Calculated properties

1. HfRhNiSn (space group F-43m, #216): SevenNet-0 (machine-learned potential) single-crystal elastic constant C11 128.6 GPa, single-crystal elastic constant C12 153.0 GPa, single-crystal elastic constant C44 -17.54 GPa
2. Li2AuInCl6 (space group R3, #146): MACE-MPA-0 (machine-learned potential) single-crystal elastic constant C11 38.86 GPa, single-crystal elastic constant C12 21.21 GPa, single-crystal elastic constant C13 4.18 GPa, single-crystal elastic constant C33 11.51 GPa, single-crystal elastic constant C44 0.30 GPa